When an In atom (with a share of the trapped electrons; neighbours O at 2.12, 2.18 and 2.30 Å; nearest metal Ga at 3.04 Å; 1.62 Å from the defect) at an O vacancy (charge 0; the missing O was bonded to 3 In and 1 Ga; nearest metals In at 1.6 Å, In at 2.2 Å, In at 2.5 Å, Ga at 2.6 Å and Zn at 3.4 Å) in low-density non-crystalline InGaZnO4 (mass density 4.75 g/cm³) is calculated with LAK on r2SCAN geometries (remark: such values missed their lab check, which had only other elements; a learned potential made the glass), the ¹¹⁵In quadrupole coupling C_Q (eQV_zz/h) is -391 MHz and the quadrupolar asymmetry parameter η_Q is 0.72.
When an In atom (bonded to 6 O; 3.89 Å from the defect) at an O vacancy (charge 0; the missing O was bonded to 3 In; nearest metals In at 1.7 Å, In at 2.0 Å, In at 2.6 Å, In at 3.8 Å and In at 3.8 Å) in glassy In2O3 is calculated with LAK on r2SCAN geometries (remark: such values missed their lab check, which had only other elements; a learned potential made the glass; it may ionize in a larger cell), the ¹¹⁵In quadrupole coupling C_Q (eQV_zz/h) is -151 MHz.